Simulation summary

We ran BEEF-vdW, on RPBE's structures on the Mg2 Pt1 Si1(0001) surface [P63/mmc, #194] and found that its BEEF-vdW adsorption energy of OH is -1.89 eV.